DFT results

orthorhombic MoO6Sr2V [Cmme] was studied in HSE, where its calculated band gap equals 0.70 eV.
monoclinic K2Pa2PuSe6 [C2/m] was studied in r2SCAN+rVV10, where its calculated band gap equals 0.00 eV.
Within r2SCAN+rVV10, trigonal Cl6NaPtRb [P312] is found to have a calculated band gap of 2.48 eV.
orthorhombic AsBePSn [I212121] was studied in HSE, where its calculated band gap equals 1.38 eV.
Within HSE, monoclinic CuF6Ta [C2/m] is found to have a calculated band gap of 3.31 eV.
Within HSE, monoclinic AgGaSeTe [Cc] is found to have a calculated band gap of 1.29 eV.
monoclinic As4CeCs2In2 [C2/m] was studied in HSE, where its calculated band gap equals 1.17 eV.
Within HSE, NaCuMg2F8 [Cmmm] is found to have a calculated band gap of 3.38 eV.
triclinic C14H8Mn2MoN12 [P-1] was studied in HSE, where its calculated band gap equals 3.36 eV.
Within HSE, monoclinic Ag2S4TeTl2 [C2/m] is found to have a calculated band gap of 0.55 eV.
Within HSE, hexagonal Nb3S6Si [P6322] is found to have a calculated band gap of 0.00 eV.
Within HSE, trigonal K2O8P2Pt [P-3] is found to have a calculated band gap of 4.14 eV.